Computed values

formula	space group	case	theory	remark	result
SnPtS4	P2/m	sheet, 2 layers	HSE06@PBE	-	theoretical band gap 2.03 eV
indium monotelluride (InTe)	R3m, No. 160	2D sheet, 1 layer	HSE06@PBE	-	electron affinity 3.58 eV
GePdTi	P-62m, No. 189	(10-10) surface, 15.1 Å film	optB88-vdW	-	electronic density of states near the Fermi level (within about 0.2 eV) 0.768 states/eV per atom
CoIrSi2	P2_1, No. 4	-	DFT (PBE)	-	formation energy per atom -0.57 eV per atom
BNaPt3	P6/mmm, No. 191	neutral B vacancy, 30-atom cell	DFT (PBE)	-	electronic density of states near the Fermi level (within about 0.4 eV) 0.357 states/eV per atom
alpha-tungsten trioxide	P4/ncc, No. 130	(100) surface, 8.0 Å film	DFT (PBE)	-	E_vac − E_VBM 8.56 eV
Al2AuCoIn2	R-3m, No. 166	-	r2SCAN meta-GGA	-	lowest optical phonon frequency at Γ (imaginary shown as negative) 76.47 cm⁻¹
Al2GeO7Si	Cm, No. 8	(010) surface, 11.8 Å film	HSE06@PBE	-	theoretical band gap 4.78 eV
InN2Sc	Pna2_1, No. 33	(010) surface, 7.0 Å film	PET-MAD-S 1.6+D3(BJ) (machine-learned potential)	-	E_surf 1.80 J/m^2
GeN8Si3SnZr	R3m, No. 160	-	DFT (PBEsol)	-	elastic stiffness coefficient c33 393.9 GPa; elastic stiffness coefficient c44 120.3 GPa; highest zone-center phonon frequency of the computed cell 876.0 cm⁻¹; Sn2GeSi3N8–Zr2GeSi3N8 mixing energy (R3m endmembers as reference) 11.76 meV per atom; ν_H 0.260; polycrystalline longitudinal sound velocity 8.387 km s⁻¹
As3Ga5InP3	Pm, No. 6	substitutional Ge on the P site (next to 3 Ga and 1 In), 1 in 6	DFT (PBEsol)	-	cell parameter a 6.873 Å; lattice parameter b 3.995 Å; unit-cell edge length c 9.813 Å; average of the 4 shortest interatomic distances from the doping site 2.462 Å; lattice volume change on a per-atom basis 1.066 %
Ga2Ge2ScZr	Amm2, No. 38	(010) surface, 9.7 Å film	DFT (PBEsol)	-	electron work function 4.14 eV
Al3As2P	P3m1, No. 156	(11-20) surface, 5.9 Å film	r2SCAN meta-GGA	doubtful: it includes the strain energy of another functional's geometry	E_surf 0.96 J/m^2
ε-tantalum nitride	P-62m, No. 189	-	AM05	-	electronic density of states near the Fermi level (within about 0.2 eV) 0.096 states/eV per atom
FeB-type hafnium monosilicide	Pnma, No. 62	(100) surface, 3.5 Å film	DFT (PBE)	-	theoretical band gap 0.00 eV
S3SeSnTi	Pm, No. 6	2D sheet, 2 layers	PBE+D3(BJ)	-	electronic density of states near the Fermi level (within about 0.2 eV) 0.202 states/eV per atom